Calculated properties

t-ZrO2, point defect Co_Zr; r2SCAN with HSE06 band edges (remark: further charges may be stable); spectral width of the emission at room temperature (e⁻ capture, initial q = -1): 0.63 eV